Computed values

| compound | space group | theory | average Bader charge of Sb [e] | average Bader charge of Te [e] | average Bader charge of Se [e] |
|---|---|---|---|---|---|
| Sb2TeSe2 | Pnma | r²SCAN+rVV10 | 0.83 | -0.32 | -0.68 |